Calculated properties

Compound  Symmetry  System  Functional  Remark  Result
gaseous Al(N(CH3)2)Cl2  -  10 Pa in 100 Pa of N2  unimolecular rate theory on CCSD(T)//PBE0-D3(BJ)  the same calculation in ωB97M-V missed its lab check on main-group rates  decadic logarithm of the overall unimolecular decomposition rate by single-step reactions, in s⁻¹, at 100 °C -10.3; decadic logarithm of the overall unimolecular decomposition rate by single-step reactions, in s⁻¹, at 200 °C -5.3; decadic logarithm of the overall unimolecular decomposition rate by single-step reactions, in s⁻¹, at 300 °C -2.0; decadic logarithm of the overall unimolecular decomposition rate by single-step reactions, in s⁻¹, at 400 °C 0.3; decomposition temperature at a total one-step unimolecular rate of 0.01 s⁻¹ 300 °C
the reaction Ti(CH3CH(CH3)OH)(CH3CH(CH3)O)3N* → Ti(CH3CH(CH3)O)3N* + CH3CH(CH3)OH* on N/Ti-terminated TiN(100)  -  -  harmonic transition-state theory on r2SCAN+rVV10//rev-vdW-DF2  the same calculation in rev-vdW-DF2 missed its lab check on barriers  log10(k_1/s⁻¹), forward step, T = 200 °C 7.4; log10(k_1/s⁻¹), forward step, T = 300 °C 8.5; log10(k_1/s⁻¹), forward step, T = 400 °C 9.2; log₁₀(k_−1/s⁻¹), reverse step, per site with θ = 1 for each reacting adsorbate, T = 300 °C 7.9
gaseous PH3  -  name: phosphine  PBE0-D3(BJ)//ωB97X-D3(BJ)  -  vertical ionization energy 10.45 eV
adsorbed SiHCl3 on bare W(110)  -  coverage 0.88 per nm², reacted: split into SiHCl2 (on W) and Cl (on W), 1 Si-Cl bond opened  r2SCAN+rVV10  this method missed its lab check; other products may be lower  ΔE_ads, reactive, from the gas phase (exothermic < 0) -3.80 eV
OH-terminated amorphous SiO2 (4.1 OH nm⁻²)  -  reaction O-H* + RuO4 → O-RuO3(OH)* at a full inhibitor layer of acetic acid (bound by AcOH + OH* → C2H3O2* + H2O; 3.4 per nm²), 1.45 nm² supercell, gas pressure 10 Pa  transition-state theory on optB88-vdW//r2SCAN+rVV10  not checked against measurements; one patch of a glass that a learned potential made; the slab has a lower form; with estimated vibrations  common logarithm of the forward reaction rate coefficient (per second, from the adsorbed state) at 250 °C -4.9
substitutional O on one Si site 0.5 Å below the Si-terminated (112) surface of tetragonal WSi2  -  O moves off-site on relaxation  rev-vdW-DF2  this method missed its lab check on pure metals  substitution energy of O for Si (O referenced to gas-phase H2O minus H2, Si to solid Si) 0.01 eV; energy of the impurity at this site relative to the same kind of site 4.4 Å deep (negative means more stable here) -3.29 eV
Al2La  Fd-3m  interstitial Cl  PBEsol + defect scattering theory  not checked against measurements  residual resistivity increase per at.% of defects, dilute limit 37.9 μΩ cm per at.%
polar orthorhombic (Pca21) ZrO2  -  clamped to the polar phase's (001) plane at -1% biaxial strain, in its own lowest orientation  DFT-r2SCAN  not checked against measurements  ΔE vs. polar Pca21 film 0.0 meV per formula unit
borophosphosilicate glass with three B and two P to 14 Si (modelled as Si28B6P4O75)  -  reaction P=O + NH3 → P(NH2)-OH of one molecule with one P=O bond, at one 1.45 Å bond picked as typical, with the attacked P bonded to O at 1.45, O at 1.56, O at 1.56 and O at 1.58 Å, and the double bond's O to 1 P  PBE0-D3(BJ) on r2SCAN+rVV10 geometries  not checked against measurements; the glass is a bond-switching model; other bonds change too  energy of the pre-reaction complex relative to the gas-phase molecule and the bare glass 0.01 eV
gas-phase reaction VCl4 + HF → VFCl3 + HCl  -  -  transition-state theory on PBE0-D3(BJ)  not checked against measurements; the barrier from the reactants' complex may be much higher  log10(k′/s⁻¹), with k′ the pseudo-first-order rate constant at 100 Pa co-reactant and 200 °C -1.6; log10(k′/s⁻¹), with k′ the pseudo-first-order rate constant at 100 Pa co-reactant and 300 °C -0.7; log10(k′/s⁻¹), with k′ the pseudo-first-order rate constant at 100 Pa co-reactant and 400 °C -0.1
bare (0001) face of ruthenium  -  reaction AlEt3 → AlEt2* + Et* (AlEt3 = triethylaluminium) at a full inhibitor layer of (dimethylamino)trimethylsilane (bound by SiMe3(NMe2) → SiC5H14N* + ½ H2; 1.9 per nm²), less one molecule per cell,, 1.57 nm² of surface per supercell  r2SCAN+rVV10  -  d_TS(Al–C), reacting atoms 3.43 Å; d_TS(Al–Ru), reacting atoms 3.06 Å; d_TS(C–Ru), reacting atoms 2.15 Å
gas-phase dissociation HfCl3(OEt) → HfCl2(OEt) + Cl  -  -  r2SCAN-D4//ωB97X-D3(BJ)  not checked against measurements  dissociation energy at 0 K 5.29 eV